First-principles data

- CmSi2 [I41/amd]: HISS calculated band gap Eg 0.00 eV
- Mn2HgC [R-3m]: PET-OMat-S (machine-learned potential) formation enthalpy 0.05 eV/atom